Simulation summary

DFT-HSE06 gives RhPtGe (#216) an elastic constant C44 of 53.43 GPa, a Poisson's ratio (Hill average) of 0.348, a longitudinal speed of sound in a polycrystal of 4.840 km/s, a transverse speed of sound in a polycrystal of 2.338 km/s and an elastic Debye temperature of 312.5 K.
Stillinger-Weber (force field) gives Hg5S2Se3 (I-4m2) an elastic constant C44 of 25.10 GPa, a Poisson's ratio (Hill average) of 0.340, a longitudinal speed of sound in a polycrystal of 3.255 km/s, a transverse speed of sound in a polycrystal of 1.604 km/s and an elastic Debye temperature of 179.0 K.